RPBE-D3//r²SCAN+rVV10 predicts that EtOH adsorbed on β-Si3N4(0001) with 6.0 Si-H and 6.0 NH per nm² (molecularly adsorbed at 0.67 per nm²) (remark: not checked against measurements) has an adsorption energy E_ads (negative = exothermic) of -0.51 eV.

HSE06 on r²SCAN geometries predicts that a Ga atom (bonded to 4 O at 1.80 to 1.88 Å) (the highest in coupling of 3 such) in amorphous Ga-Zn mixed oxide with a molar Ga-to-Zn ratio of 1:2 (quenched, defect-free, sample ID 4) (remark: such values missed their lab check; a learned potential made the glass) has a gallium-71 quadrupolar coupling C_Q of 18.5 MHz.